Calculated properties

[r²SCAN] MnSbS₂Br [C2/m], ferromagnetic order: magnetization M = 1.00 μB per atom